DFT results

We ran HSE06 on a selenium atom occupying a sulfur lattice site (SeS) (site 3 of 3) in ordered AgTe0.5S1.5 (#9) (Se doping level: 4.17%) and found that its computed maximum bandgap in the neighbourhood of the Fermi energy is 2.445 eV and its computed energy gap between occupied and unoccupied states is 2.445 eV.
When the Ca2Ga2Sr(100) surface (#139) (12.1 Å thick film) is calculated with PBEsol, the E_vac − EF is 2.8 eV.